{"compound": "α-ZnSO4", "method": "evGW0 from r²SCAN", "smallest direct gap from eigenvalue self-consistent GW0 [eV]": 8.06}